Calculated properties

formula; case; method; remark; C_Q(¹⁷O) [MHz]
low-density amorphous InGaZnO4 (5.24 g/cm³); O atom (bonded to 1 In, 1 Ga and 1 Zn at 1.87 to 2.24 Å), defect-free, melt-quenched sample 5; LAK on r²SCAN geometries; "such values missed their lab check; a learned potential made the glass"; 4.39